DD-r²SCAN run on Si, Bi–Se defect pair (Bi_Si–Se_Si), spin magnetic moments of 0 and 1 μB in charge states +1 and 0, respectively (remark: it has rearranged away from the named sites) finished: ΔQ (+1/0) = 0.92 amu^½ Å, maximum displacement of any atom between the q = +1 and q = 0 geometries = 0.08 Å
DD-r²SCAN run on beta-Ga2O3, Re at the Ga position, on Ga bonded to 6 O at 2.00 Å on average, magnetization 1 μB per cell at charge +3 and 2 μB per cell at charge +2 finished: ΔQ (+3/+2) = 2.27 amu^½ Å, maximum displacement of any atom between the q = +3 and q = +2 geometries = 0.14 Å
DFT-HSE06 run on zinc-blende ZnS [F-43m], N on S's site, net spin 0 μB at charge +1 and 1 μB at charge 0 (remark: it has rearranged away from the named sites) finished: ΔQ (+1/0) = 10.43 amu^½ Å, maximum displacement of any atom between the q = +1 and q = 0 geometries = 1.00 Å
DD-r²SCAN run on hafnium zirconium oxide HfZrO4 [Pc, No. 7], Y–vacancy defect pair (Y_Zr–V_O), 1Hf+2Zr-coordinated O site (mean 2.11 Å), net spin polarization 0 μB in the -1 charge state and 1 μB in the -2 charge state, -1 state taken in its metastable configuration (remark: one charge is never the lowest (negative U); the pair isn't bound at some charges) finished: ΔQ (-1/-2) = 2.33 amu^½ Å, maximum displacement of any atom between the q = -1 and q = -2 geometries = 0.13 Å